First-principles data

Task: estimate the DFT-PBEsol result for Yb₆LuScO₂ [Fm3̄m].
Answer: ΔH_f -1.1 eV atom⁻¹

Task: estimate the DFT (LDA) result for In₂Ga₂P₃As [R3m] (remark: doubtful: it includes the strain energy of another functional's geometry).
Answer: ΔH_f -0.3 eV atom⁻¹

Task: estimate the AM05 result for Ga₂InAsSb₂ [Imm2] (remark: doubtful: it includes the strain energy of another functional's geometry).
Answer: ΔH_f -0.1 eV atom⁻¹

Q: What does DFT-r2SCAN give for Hf2ZrIn3 [Cmmm]?
A: The ΔH_f is -0.3 eV atom⁻¹.

Task: estimate the DFT-PBEsol result for WAuSe₄ [P2/m].
Answer: ΔH_f -0.1 eV atom⁻¹

Task: estimate the DFT-HSE06 result for SrMgAgSi₂ [I4̄m2].
Answer: ΔH_f -0.3 eV atom⁻¹

Q: What does DFT-PBEsol give for CaP₂N₄ [Cc]?
A: The ΔH_f is -0.9 eV atom⁻¹.

Q: What does DFT-r2SCAN give for Al₅Bi₃Se₃ [Pmm2]?
A: The ΔH_f is -0.4 eV atom⁻¹.

Task: estimate the DFT-PBEsol result for Ta₃NbN₄O₄ [P1].
Answer: ΔH_f -2.0 eV atom⁻¹

Task: estimate the DFT-HSE06 result for TaNb₂Au₃ [P4/mmm] (remark: doubtful: it includes the strain energy of another functional's geometry).
Answer: ΔH_f -0.1 eV atom⁻¹

Task: estimate the DFT-HSE06 result for Ti₃Se₂ [I4/mmm] (remark: doubtful: it includes the strain energy of another functional's geometry).
Answer: ΔH_f -1.0 eV atom⁻¹

Q: What does PET-MAD-S 1.6 (machine-learned potential) give for Sc₅Pd [C2/m]?
A: The ΔH_f is -0.3 eV atom⁻¹.

Q: What does SevenNet-0 (machine-learned potential) give for Mo₃Rh₂Ni [P6̄m2]?
A: The ΔH_f is -0.1 eV atom⁻¹.

Q: What does DFT-PBEsol give for V₄AlZn₅ [P1]?
A: The ΔH_f is 0.0 eV atom⁻¹.

Q: What does DFT-HSE06 give for FeGaPb [F4̄3m] (remark: not the ground state)?
A: The ΔH_f is 0.3 eV atom⁻¹.

Q: What does DFT-HSE06 give for VPt₂Ag [P4/mmm]?
A: The ΔH_f is -0.4 eV atom⁻¹.